Calculated properties

We ran mBEEF on the niobium vanadium phosphide NbVP₈ (C2) (remark: doubtful: it includes the strain energy of another functional's geometry) and found that its mixing enthalpy with respect to C2/c VP₄ and C2/c NbP₄ is 15.73 meV per atom.